Task: estimate the HISS result for monoclinic MnFeB8 [P2/m].
Answer: net magnetic moment μ 0.07 μB per atom

Task: estimate the DFT (PBEsol) result for a neutral missing chlorine atom in a sheet of CuC4N2H4Cl2 (26 atoms/cell) (remark: doubtful).
Answer: ionization energy 4.23 eV